| compound | space group | system | theory | electronic density of states near the Fermi level (within about 0.4 eV) [states/eV per atom] |
|---|---|---|---|---|
| Ra₂ScPtO₆ | Fm3̄m, no. 225 | S on the O site, 1-in-24 replacement | PBEsol | 0.537 |